Simulation summary

formula & symmetry & system & functional & result \\
\hline
MnFe3Co & Imm2 & - & HISS & D(E) averaged from about 0.2 eV below to about 0.2 eV above EF 0.216 states/eV per atom; degree of spin polarisation around EF -14.46 %; max. atomic spin moment ms 3.697 Bohr magnetons \\
CaGe2P2 & R-3m & - & r2SCAN+rVV10 & D(E) averaged from about 0.2 eV below to about 0.2 eV above EF 0.064 states/eV per atom \\
SrY3In2(110) & Pmc21 & 14.0 Å thick layer & GGA-PBEsol & D(E) averaged from about 0.2 eV below to about 0.2 eV above EF 0.996 states/eV per atom \\
NaLi2CrO4 & I-42m & (100) surface, 7.5 Å film & GGA-PBEsol & D(E) averaged from about 0.2 eV below to about 0.2 eV above EF 0.440 states/eV per atom; degree of spin polarisation around EF 99.98 %; max. atomic spin moment ms 1.104 Bohr magnetons \\